Simulation summary

* Ti-terminated C49 TiSi2(010) / 8 O atoms per nm² / Si2-terminated C49 TiSi2(010) junction, bottom-to-top order, close-packed directions parallel: LAK + Landauer transport (remark: the same calculation in r2SCAN missed its lab check on sharp joins of pure metals; an idealized interface; may not be converged; a lower structure may exist) ASR (area-specific resistance) 12.3 fΩ m², mean probability of electron backscattering at the interface 72.3 %, specific Landauer conductance (per unit area) 0.05873 ×10¹⁵ S/m²
* 90° (1 0 1)/(1 1 -2) asymmetric grain boundary in MnP-type RhSi: LAK + Landauer transport (remark: the same calculation in r2SCAN missed its lab check on pure metals' clean boundaries; sensitive to the cell, as the crystal has few channels) ASR (area-specific resistance) 7.19 fΩ m², mean electron reflectivity seen from the (1 0 1) grain 54.6 %, mean electron reflectivity seen from the (1 1 -2) grain 69.1 %, specific Landauer conductance (per unit area) 0.08603 ×10¹⁵ S/m²
* fcc-Ir(111)/bcc-Mo(110) (4 ML)/fcc-Ir(111) junction, bottom-to-top order, 15:14:15 commensurate interface supercell (surface cells per layer), max. strain 1.4%, layer-to-layer twist of close-packed rows 11°, then 11°, top and bottom electrodes aligned: r²SCAN + Landauer transport (remark: this method missed its lab check on sharp joins of pure metals; an idealized interface) ASR (area-specific resistance) 1.68 fΩ m², mean probability of electron backscattering at the interface 76.0 %, specific Landauer conductance (per unit area) 0.4526 ×10¹⁵ S/m²
* the (112) twin boundary in MnP-type NiSi: PBEsol + Landauer transport (remark: the same calculation in r2SCAN missed its lab check on pure metals' clean boundaries) ASR (area-specific resistance) 1.98 fΩ m², mean probability of electron backscattering at the interface 54.1 %, specific Landauer conductance (per unit area) 0.2730 ×10¹⁵ S/m²
* the bcc Mo(110) / D022 Al3V(112) junction, listed from the bottom up, matched at 11:3 surface cells, strained by up to 0.7%, each crystal's close-packed rows turned from the last one's by 18°: PBEsol + Landauer transport (remark: the same calculation in r2SCAN missed its lab check on sharp joins of pure metals; an idealized interface; sensitive to the cell, as the crystal has few channels; its magnetic state is unsure) ASR (area-specific resistance) 8.87 fΩ m², average electron reflection coefficient, incident from the bottom Mo 93.9 %, mean backscattering probability for electrons from the upper Al3V 33.4 %, specific Landauer conductance (per unit area) 0.07185 ×10¹⁵ S/m²
* fcc Ir(001)/Cl/fcc Ir(001) junction with 6.8 Cl atoms per nm², bottom-to-top order, close-packed directions parallel: r²SCAN + Landauer transport (remark: this method missed its lab check on sharp joins of pure metals; an idealized interface; a lower structure may exist) ASR (area-specific resistance) 1.30 fΩ m², mean probability of electron backscattering at the interface 72.4 %, specific Landauer conductance (per unit area) 0.5578 ×10¹⁵ S/m²
* Σ43 (335)[1-10] symmetric tilt grain boundary in bcc Mo: r²SCAN + Landauer transport (remark: this method missed its lab check; may not be converged) ASR (area-specific resistance) 0.699 fΩ m², mean probability of electron backscattering at the interface 45.7 %, specific Landauer conductance (per unit area) 0.6533 ×10¹⁵ S/m²
* asymmetric 48.6° grain boundary (2 -5 0)/(-14 -1 8) (Σ87) in fcc Rh: r²SCAN + Landauer transport (remark: this method missed its lab check) ASR (area-specific resistance) 0.437 fΩ m², mean probability of electron backscattering at the interface 50.7 %, specific Landauer conductance (per unit area) 1.160 ×10¹⁵ S/m²
* (22-41)[1-100] symmetric tilt grain boundary in AlB2-type TiB2: r²SCAN + Landauer transport (remark: this method missed its lab check on pure metals' clean boundaries) ASR (area-specific resistance) 2.97 fΩ m², mean probability of electron backscattering at the interface 50.8 %, specific Landauer conductance (per unit area) 0.1709 ×10¹⁵ S/m²
* Σ67 (337)[1-10] symmetric tilt grain boundary in fcc Al: LAK + Landauer transport (remark: the same calculation in r2SCAN missed its lab check; a lower structure may exist) ASR (area-specific resistance) 0.338 fΩ m², mean probability of electron backscattering at the interface 32.1 %, specific Landauer conductance (per unit area) 0.9498 ×10¹⁵ S/m²
* Σ41 (910)[001] symmetric tilt grain boundary in bcc Nb: LAK + Landauer transport (remark: the same calculation in r2SCAN missed its lab check; may depend on the cell's size) ASR (area-specific resistance) 0.401 fΩ m², mean probability of electron backscattering at the interface 43.4 %, specific Landauer conductance (per unit area) 1.081 ×10¹⁵ S/m²
* asymmetric 44.4° grain boundary (1 -11 5)/(-1 -1 1) (Σ21) in bcc W: LAK + Landauer transport (remark: the same calculation in r2SCAN missed its lab check; a form of nearly equal energy has another resistance) ASR (area-specific resistance) 1.46 fΩ m², mean electron reflectivity seen from the (1 -11 5) grain 52.4 %, mean electron reflectivity seen from the (-1 -1 1) grain 51.6 %, specific Landauer conductance (per unit area) 0.3569 ×10¹⁵ S/m²